Within DFT-PBEsol, a (100)-oriented surface of Ni8Cu3 (C2/m, #12) (3.8 Å film) is found to have a net spin moment of 0.5 μB per atom.
Silicon on the germanium site in Heusler FeCo2Ge (Fm-3m, #225) (1 in 8) was studied in DFT-PBEsol, where its substitution energy equals -0.8 eV.
A (010)-oriented surface of ScNb2O6 (P21/c, #14) (4.8 Å film) was studied in DFT-r2SCAN, where its surface energy σ equals 1.1 J m⁻².
MgLaPd2 (R-3m, #166) was studied in DFT-HSE06, where its calculated Eg equals 0.0 eV.
In the lab, RbCaF3 (cubic perovskite, Pm-3m) shows a Poisson's ratio of 0.27 (298 K, Hill average of measured single-crystal elastic constants, ultrasonic pulse), a longitudinal speed of sound of 5.028 km/s (298 K, isotropic Hill average of measured single-crystal elastic constants, ultrasonic pulse) and a Debye temperature of 358.7 K (298 K, from elastic constants, from Hill-average sound velocities, ultrasonic pulse). In the lab, RbCaF3 (perovskite, Pm-3m) shows a transverse speed of sound of 2.821 km/s (298 K, Hill average of measured single-crystal constants, ultrasonic pulse). Within PET-MAD-S 1.6 (machine-learned potential), RbCaF3 (P4/mbm, #127) is found to have a C44 of 21.05 GPa, an isotropic Poisson ratio (VRH) of 0.279, a polycrystalline longitudinal elastic wave velocity vl of 5.085 km/s, a transverse elastic wave velocity in the polycrystal of 2.817 km/s and a θD from elastic constants of 359.8 K.
A (100)-oriented surface of Sc2In3 (P4/m, #83) (3.5 Å film) was studied in HISS (remark: doubtful), where its D(E) averaged from about 0.2 eV below to about 0.2 eV above EF equals 0.734 states/eV per atom.
Within DFT-PBEsol, a (110) slab of CrRuIrGa (about 10 Å thick) (remark: not the ground state) is found to have an E_vac − EF of 4.9 eV.
Within DFT-PBEsol, a neutral aluminum vacancy in ScFeAl2 (P4/mmm, #123) (32-atom cell) is found to have a D(E) averaged from about 0.4 eV below to about 0.4 eV above EF of 0.986 states/eV per atom, a spin polarization near the Fermi level of -5.19 %, a net spin magnetic moment per cell of 5.286 Bohr magnetons and a largest atomic spin magnetic moment of 0.906 Bohr magnetons.
A neutral La vacancy in hexagonal LaBr3 (P63/m) (24-atom cell, Br-rich) was studied in SevenNet-l3i5 (machine-learned potential), where its formation enthalpy equals 0.2 eV.
KLi3Ta4O12 (Im-3, #204) was studied in DFT-HSE06, where its calculated max. energy gap near EF equals 4.460 eV and its calculated energy gap between occupied and unoccupied states equals 4.460 eV.
Within rVV10, a 2D sheet of 2H-VSe2 (3 layers) is found to have an average nearest-neighbour interatomic distance of 2.529 Å, a thickness t measured between outermost atomic centres of 15.92 Å and a mean interlayer distance of 6.349 Å.
A neutral Ca-on-Sr antisite in Sr2CaSbBr3 (P4/mmm) (28-atom cell, from the pure elements) was studied in DFT-PBEsol, where its formation enthalpy equals 0.2 eV.
Within PBEsol+D3(BJ), the (100) surface of SrAu2Zn2 (I4/mmm) (4.2 Å film) is found to have a D(E) averaged from about 0.2 eV below to about 0.2 eV above EF of 0.405 states/eV per atom.
Within DFT-HSE06, the (110) surface of Zr8N2O3 (C2/m) (11.0 Å film) is found to have an E_vac − EF of 3.1 eV.
Within SevenNet-0+D3(BJ) (machine-learned potential), Mg4SiGeO8 (F-43m) is found to have a compression modulus of 170 GPa.
Within rev-vdW-DF2, a (010)-oriented surface of Hf3TaNb2C6 (C2/m, #12) (14.4 Å film) is found to have a D(E) averaged from about 0.2 eV below to about 0.2 eV above EF of 0.315 states/eV per atom.
Within SevenNet-0 (machine-learned potential), Y2InP (R-3m) is found to have a VRH shear modulus G of 25.84 GPa, a polycrystalline Young's modulus (Hill) of 68.48 GPa, a C11 of 87.03 GPa, a C12 of 43.43 GPa, a C13 of 56.36 GPa and a C33 of 111.7 GPa.
Na substituting for Sn in La2Sn2O7 (Fd-3m) (1 in 8) was studied in DFT-r2SCAN, where its net spin magnetic moment per cell equals 3 Bohr magnetons and its largest atomic spin magnetic moment equals 0.366 Bohr magnetons.
Within SevenNet-0 (machine-learned potential), a neutral yttrium vacancy in La3YSb4 (Cmmm, #65) (32-atom cell, from the pure elements) is found to have a formation enthalpy of 3.9 eV.
Within RS-DDH, S substituting for O (next to 2 Ge) in GdMnGe2O7 (Cmme) (1 in 28) is found to have a calculated max. energy gap near EF of 2.899 eV, a calculated energy gap between occupied and unoccupied states of 2.899 eV, a net spin magnetic moment per cell of 44 Bohr magnetons and a largest atomic spin magnetic moment of 6.935 Bohr magnetons.
Within DFT-PBEsol, Mn substituting for Cu in Ta2CuAl5 (P4/mmm) (1 in 4) is found to have a D(E) averaged from about 0.4 eV below to about 0.4 eV above EF of 0.490 states/eV per atom, a spin polarization near the Fermi level of 15.10 %, a net spin magnetic moment per cell of 1.29 Bohr magnetons and a largest atomic spin magnetic moment of 1.696 Bohr magnetons.
A (100)-oriented surface of RbKPtTe2 (Imm2, #44) (4.0 Å film) was studied in vdW-DF2 (remark: doubtful), where its E_vac − EF equals 3.4 eV.
Within rev-vdW-DF2, a (100)-oriented surface of Pd3Au3Cu2 (Immm, #71) (5.9 Å film) is found to have a D(E) averaged from about 0.2 eV below to about 0.2 eV above EF of 0.662 states/eV per atom.
A (11-20)-oriented surface of PtPdAgB (R3m, #160) (4.6 Å film) was studied in r2SCAN+SOC (remark: doubtful: it includes the strain energy of another functional's geometry), where its surface energy σ equals 1.5 J m⁻².
As measured, bulk TlSbS2 (P-1) has a band gap of 1.67 eV (direct). Within DFT-HSE06, a (001)-oriented surface of triclinic TlSbS2 (11.2 Å film) is found to have a calculated Eg of 2.3 eV.
A neutral La vacancy in La2Ir4GeAs3 (P-4m2) (30-atom cell, from the pure elements) was studied in r2SCAN+SOC (remark: doubtful: it includes the strain energy of another functional's geometry), where its formation enthalpy equals 4.7 eV.
A 2D sheet of InGeTe3 (P-31m, #162) (1 layer) was studied in HSE12, where its calculated direct band gap equals 1.882 eV.
Within r2SCAN+D3(BJ), S substituting for Te in hexagonal GaTe (P63/mmc) (1 in 16) is found to have a substitution energy of -0.5 eV.
Na5AgAs2S8 (Pm) was studied in DFT-r2SCAN, where its theoretical density equals 2.538 g cm⁻³, its average nearest-neighbour interatomic distance equals 2.361 Å, its lattice parameter along the a axis equals 6.815 Å, its unit cell dimension b equals 8.096 Å, its lattice constant c equals 7.463 Å and its angle β between the conventional lattice vectors a and c equals 91.04 degrees.
Within DFT-r2SCAN, the (010) surface of HfRuSi (Pnma) (4.0 Å film) is found to have an E_vac − EF of 4.4 eV.
The (101) surface of Ta5W4Zn (P4/mmm) (9.5 Å film) was studied in HISS (remark: doubtful: it includes the strain energy of another functional's geometry), where its surface energy σ equals 3.6 J m⁻².
Within rev-vdW-DF2, HgZn3S3Se (R3m, #160) is found to have a CBM effective mass of 0.09 m_e.